Within SevenNet-l3i5 (machine-learned potential), InBiS2 [C2/m] (remark: without LO-TO splitting) is found to have a maximum zone-center phonon frequency (no LO-TO splitting) of 343 cm^-1.
Within SevenNet-l3i5 (machine-learned potential), AlSiO3 [P-31m] (remark: without LO-TO splitting) is found to have a maximum zone-center phonon frequency (no LO-TO splitting) of 769 cm^-1.
Within DFT (PBEsol), PtSnGe [F$\bar{4}$3m] (remark: without LO-TO splitting) is found to have a maximum zone-center phonon frequency (no LO-TO splitting) of 159 cm^-1.
HgCd$_2$Mg$_2$S$_5$ [Cm] was studied in MACE-MPA-0 (machine-learned potential) (remark: without LO-TO splitting), where its maximum zone-center phonon frequency (no LO-TO splitting) equals 335 cm^-1.
Within PET-OMat-S (machine-learned potential), Ti$_2$V$_2$O$_7$ [C2/m] (remark: without LO-TO splitting) is found to have a maximum zone-center phonon frequency (no LO-TO splitting) of 873 cm^-1.
Rh$_2$CaGe$_2$ [P4/nmm] was studied in PET-OMat-S (machine-learned potential) (remark: without LO-TO splitting), where its maximum zone-center phonon frequency (no LO-TO splitting) equals 252 cm^-1.
Cd$_4$MgSe$_2$Te$_3$ [R3m] was studied in PET-MAD-S 1.6 (machine-learned potential) (remark: without LO-TO splitting), where its maximum zone-center phonon frequency (no LO-TO splitting) equals 280 cm^-1.
Within PET-MAD-S 1.6 (machine-learned potential), Pd$_3$NbMg$_2$ [P4/mmm] (remark: without LO-TO splitting) is found to have a maximum zone-center phonon frequency (no LO-TO splitting) of 290 cm^-1.
InNb$_4$C$_2$Se [P$\bar{6}$m2] was studied in PET-OMAD-S (machine-learned potential) (remark: without LO-TO splitting), where its maximum zone-center phonon frequency (no LO-TO splitting) equals 637 cm^-1.
InNa$_4$Br$_5$ [I4/m] was studied in SevenNet-l3i5 (machine-learned potential) (remark: without LO-TO splitting), where its maximum zone-center phonon frequency (no LO-TO splitting) equals 160 cm^-1.
Co$_5$Fe$_2$Ge [Pbam] was studied in MACE-MPA-0 (machine-learned potential) (remark: without LO-TO splitting), where its maximum zone-center phonon frequency (no LO-TO splitting) equals 265 cm^-1.
LaTiIr2Ga [I-4m2] was studied in PET-OMat-S (machine-learned potential) (remark: without LO-TO splitting), where its maximum zone-center phonon frequency (no LO-TO splitting) equals 254 cm^-1.
Within PET-OMat-S (machine-learned potential), Zn$_4$HgS$_2$Te$_3$ [Cm] (remark: without LO-TO splitting) is found to have a maximum zone-center phonon frequency (no LO-TO splitting) of 284 cm^-1.
Within EAM (force field), CuNi$_2$Zr [I4/mmm] (remark: without LO-TO splitting) is found to have a maximum zone-center phonon frequency (no LO-TO splitting) of 299 cm^-1.
Al$_2$AuZr [Cmcm] was studied in PET-OMat-S (machine-learned potential) (remark: without LO-TO splitting), where its maximum zone-center phonon frequency (no LO-TO splitting) equals 363 cm^-1.
Within rigid-ion Morse (force field), SnTi$_2$O$_6$ [P$\bar{3}$1m] (remark: without LO-TO splitting) is found to have a maximum zone-center phonon frequency (no LO-TO splitting) of 821 cm^-1.